First-principles data

formula  symmetry  case  functional  specific surface energy [J m-2]
K2La5In2Te6 (potassium lanthanum indium telluride)  P-3m1  (0001) surface  r²SCAN+rVV10  0.48